First-principles data

Crystal & Space group & Functional & Calculated band gap [eV] \\
\hline
SrBiCuS$_{2}$Te & Cmcm, #63 & LDA & 0.48 \\
Zr$_{4}$N$_{4}$At$_{3}$I & Fmm2, #42 & HSE06+D3 & 1.68 \\